Compound	System	Theory	Remark	Result
vacant O site in amorphous In–Zn oxide (In:Zn = 5:1)	site-averaged, E_F at the CBM, relative to ½O2	DD-PBE0	a learned potential made the glass; not checked against measurements	energy of formation for charge state +2 2.57 eV
Ir(211) with adsorbed CF2	-	r2SCAN+rVV10//rev-vdW-DF2	the same calculation in rev-vdW-DF2 missed its lab check	formation energy relative to HF(g), CH4(g) and H2(g) 1.31 eV
SiHCl2 on Si-terminated CoSi2(111) with 6.3 preadsorbed CH2CHCH2 per nm²	slab cell with a surface area of 1.12 nm²	RPBE//rev-vdW-DF2	the same calculation in rev-vdW-DF2 missed its lab check on clean surfaces; the surface itself rearranges; an adsorbed state may be short-lived; the search may have missed a lower arrangement of the layer	formation energy relative to HCl(g), SiH4(g) and H2(g) 0.27 eV
N dopant at the O site of amorphous In-Ga-O with cation ratio In:Ga = 1:5	O site originally coordinated by three Ga (1.91, 2.06, 2.07 Å) and one In (2.33 Å), E_F at the CBM, referenced to ½N2 and ½O2	HISS	a learned potential made the glass; not checked against measurements, and a related check on crystals missed; a single hole may be bound too weakly; one site in one model	energy of formation for charge state 0 5.06 eV
Rh(211) with adsorbed CH2CCCHCHCHCO	-	RPBE//rev-vdW-DF2	the same calculation in rev-vdW-DF2 missed its lab check	formation energy relative to CH4(g), H2O(g) and H2(g) 9.34 eV
SiH2Br on the Sc/Si-terminated ScSi(010) surface (c < a < b setting)	-	optB88-vdW//rev-vdW-DF2	the same calculation in rev-vdW-DF2 missed its lab check; a bond is so stretched that an adsorbate may be little more than its pieces; some starts fell apart, so it may be short-lived	formation energy relative to SiH4(g), HBr(g) and H2(g) -2.78 eV
cyclo[CCHCHCHCHCH] adsorbed on Mo(321) precovered with 7.2 C per nm²	slab cell with a surface area of 1.11 nm²	r2SCAN+rVV10//rev-vdW-DF2	the same calculation in rev-vdW-DF2 missed its lab check on clean surfaces; the surface itself rearranges; the layer rearranges into a higher form than its reference, and a lower one may exist	formation energy referenced to gas-phase CH4 and H2 5.72 eV; E_ads − E_ads(clean surface), positive if weaker 0.60 eV
Mo2N(001) slab (β phase, Mo/N termination) with CH2C(C)NH2 adsorbed	-	rev-vdW-DF2	this method missed its lab check; the program warned about an electronic state	formation energy relative to CH4(g), NH3(g) and H2(g) 1.77 eV